hexagonal GaW$_{2}$Zr$_{4}$B$_{10}$ in P-6m2 / r2SCAN meta-GGA (remark: with spin-orbit coupling) / formation energy with respect to competing phases 61 meV atom⁻¹
tetragonal In$_{2}$Rh$_{2}$RuHf in P4mm / r2SCAN meta-GGA / formation energy with respect to competing phases 34 meV atom⁻¹ / Fermi-level density of states 0.44 per eV per atom
tetragonal Pa$_{4}$Y$_{3}$C$_{10}$ in I4/mmm / r2SCAN meta-GGA / formation energy with respect to competing phases 48 meV atom⁻¹ / E$_{coh}$ per atom 7.15 eV atom⁻¹ / Fermi-level density of states 0.50 per eV per atom
cubic Re$_{4}$Ta$_{3}$Zr in Im-3m / r2SCAN meta-GGA / formation energy with respect to competing phases 36 meV atom⁻¹ / Fermi-level density of states 0.60 per eV per atom
rhombohedral Sn$_{3}$ZrIn$_{3}$O$_{12}$ in R3 / r2SCAN meta-GGA (remark: with spin-orbit coupling) / formation energy with respect to competing phases 121 meV atom⁻¹
orthorhombic Al$_{7}$Zn$_{3}$Re$_{20}$ in Cmmm / r2SCAN meta-GGA (remark: with spin-orbit coupling) / formation energy with respect to competing phases 53 meV atom⁻¹